First-principles data

LaNdO3 (P3m1, #156)
functional: SevenNet-0+D3(BJ) (machine-learned potential)
C44: 56.73 GPa
ν (Hill average): 0.364
longitudinal sound speed in the polycrystalline material: 4.868 km s⁻¹
shear sound speed (polycrystalline): 2.249 km s⁻¹
θD from the mean sound velocity: 300.6 K

ScZnAlO4 (R3m, #160), +1.5% isotropic strain within the (0001) plane
functional: LDA
conduction-band effective mass: 0.41 m₀

nickel disilicide (Fm-3m, #225), +3% isotropic strain within the (001) plane
functional: PBE
calculated energy gap: 0.0 eV

Ti5CN4 (C2/m)
functional: PBEsol
heat of formation: -1.8 eV atom⁻¹

SrCdNi4O8 (Imm2)
functional: PBE+U
heat of formation: -1.2 eV atom⁻¹

CuAlSiSe4 (Ama2, #40)
functional: r2SCAN
calculated energy gap: 0.0 eV

Ag3CuS2 (Ibam, #72)
functional: PBEsol
mh* (harmonic average over directions): 0.999 m₀

Al3As2Sb (P3m1, #156)
functional: PBEsol
density: 3.914 g/cm^3
mean nearest-neighbour (NN) spacing: 2.493 Å
lattice constant a: 4.129 Å
c-axis lattice parameter: 10.13 Å
average distance from the Al site to its 4 nearest neighbors: 2.532 Å

Ga2AlN2Sb (P3m1, #156)
functional: PET-OMat-S (machine-learned potential)
V/N: 18 Å³ per atom

ordered W0.25Mo0.75Te2 (Pmm2, #25)
functional: rVV10
remark: doubtful
conduction-band effective mass: 0.53 m₀

InGaAlP3 (P3m1), started as P3m1 (form 2)
functional: optB88-vdW
calculated energy gap: 0.9 eV

Cs2Pb2F3I3 (Pmm2, #25)
functional: PBE
heat of formation: -1.7 eV atom⁻¹